Simulation summary

* NiSi$_2$ (space group #225), vacancy-mediated In diffusion, on the Si sublattice, in a pair with one Si vacancy: RPBE on r2SCAN geometries (remark: the same calculation in r2SCAN missed its lab check; an upper bound) activation energy for diffusion with a frozen-in vacancy concentration 1.04 eV